According to GGA-PBE, stannite Cu<sub>2</sub>HgGeS<sub>4</sub> has a magnetic moment per atom of 0.00 Bohr magnetons per atom.

According to GGA-PBE, Ar1 Ca1 F6 Si1 in F-43m, cubic has a magnetic moment per atom of 0.00 Bohr magnetons per atom.

According to r²SCAN, Co3 Na2 S4 in Cm, monoclinic has a magnetic moment per atom of 0.33 Bohr magnetons per atom.

According to GGA-PBE, Br5 Cs3 Ni1 in I4/mcm, tetragonal has a magnetic moment per atom of 0.22 Bohr magnetons per atom.